DFT results

| compound | system | method | remark | atoms-in-molecules (AIM) charge on O in the ground state [e] | q_Bader(O) with the core hole (hole charge included) [e] | core-hole-induced increase in the adsorbate's Bader electron count (overestimates CT) |
|---|---|---|---|---|---|---|
| CH3-functionalized a-SiO2 with 4.1 Si-CH3 sites per nm² | O atom (in C11H20O2; bonded to C, and to Si of the surface; accepting an H bond from O) of reacted 2,2,6,6-tetramethyl-3,5-heptanedione (enol) (turned into C12H23O2 (with CH3 from the slab, on Si)), at a coverage of 0.34/nm² | r2SCAN on r2SCAN+rVV10 geometries | one small patch, and a learned potential made the glass; other products may be lower | -1.42 | -0.81 | 0.28 |